First-principles data

formula & system & method & remark & core-level Hf 4f7/2 binding energy (from the vacuum level of the adsorbate-free surface, calibrated to one measured line) [eV] \\
\hline
hydroxylated m-HfO$_2$(-111) with terminal and bridging OH coverages of 2.3 and 2.3 nm⁻² & Hf atom (in C7H11HfN; bonded to N and 5 C, and to 4 O of the surface) of the adsorbed product of the step O-H* + O-Hf(C5H5)(NMe2)2* → (O)2Hf(C5H5)(NMe2)* + HNMe2 (earlier: HfCp(NMe2)3 binds at O-H and loses NMe2 as HNMe2), adsorbed at a surface density of 0.76 × 10¹⁴ per cm² & r2SCAN ΔSCF on r2SCAN+rVV10 geometries & its lab check passed, but had no case like this; its calibration, in a metal, may not carry over; the product may have lower forms; less sure for a transition metal in a compound & 20.84 \\